| Compound | Space group | Case | Method | Remark | Result |
|---|---|---|---|---|---|
| lithium superoxide | P2$_{1}$/c | - | r²SCANh | - | calculated minimum direct band gap 1.605 eV |
| AgLaPbSeTe$_{2}$ | Cmcm | - | LDA | - | hole effective mass (harmonic mean over directions) 0.576 m_e |
| BrFIIn | R3m | - | BEEF-vdW | - | calculated bandgap energy 0.64 eV |
| Bi3SbO2Te4 | Cm | on the lattice of Bi3SbO2Se4 | HISS+SOC | - | calculated bandgap energy 0.17 eV |
| AlGeSc | Cmcm | - | r²SCAN-L | - | average volume per atom 17.8 A^3/atom |
| Ca2MgNP | P4/mmm | - | MS1 | - | formation enthalpy -0.96 eV/atom |
| Ca$_{2}$Se$_{5}$Zn$_{3}$ | R3m | - | rSCAN | doubtful: it includes the strain energy of another functional's geometry | formation enthalpy -1.22 eV/atom |
| ClHNa$_{2}$O | P2$_{1}$/m | - | r2SCAN | - | formation enthalpy -1.70 eV/atom |
| Cu$_{2}$GaInTe$_{4}$ | I$\bar{4}$2m | ε$_{biax}$ = +1% in the (001) plane | PET-MAD-S 1.6 (machine-learned potential) | - | energy relative to the unstrained structure 1.004 meV/atom; average in-plane stress (tensile positive) 0.550 GPa |
| CdPt$_{2}$Si$_{2}$ | C2/m | - | rev-vdW-DF2 | - | lowest zone-centre optic mode frequency (negative when imaginary) 70.33 cm-1 |
| CsLiSe | P$\bar{6}$m2 | - | HSE12 | - | calculated minimum direct band gap 3.418 eV |
| F$_{6}$RuV | R$\bar{3}$ | - | r2SCAN | without LO-TO splitting | top zone-centre optical mode 543 cm-1 |
| Sn$_{2}$TaTi$_{3}$ | P$\bar{3}$m1 | - | PBEsol | - | formation enthalpy -0.36 eV/atom |
| AlGaTe$_{3}$ | Cc | ε$_{biax}$ = +1% in the (100) plane | HSE12s | - | calculated minimum direct band gap 1.390 eV; energy relative to the unstrained structure 1.099 meV/atom; average in-plane stress (tensile positive) 0.526 GPa |
| CaHgZnS3 | #156 | - | r2SCAN | - | calculated minimum direct band gap 1.168 eV |
| CaHgO$_{2}$ | P6$_{3}$/mmc | - | PBEsol | - | incompressibility 75 GPa |